Crystal  System  Theory  Remark  Common logarithm of the uptake rate on bare Si normalized to that on SiO2 at 400 °C  Common logarithm of the uptake rate on bare Si normalized to that on SiO2 at 500 °C
adsorbate-free Si(100) with dimers buckled in a p(2×2) pattern relative to a-SiO2 (OH coverage 4.1 nm⁻²)  initial uptake of methylsilane with no inhibitor, precursor partial pressure 10 Pa  transition-state theory on HSE06-D3(BJ)//r2SCAN+rVV10 (no better than guessing on published processes)  r2SCAN+rVV10 missed its lab check on sticking probabilities; first steps on ideal surfaces, not a film's selectivity; one patch of a glass that a learned potential made; the slab has a lower form; this approach missed its lab check on selectivity; uptake on bare Si may be too low  10.6  9.2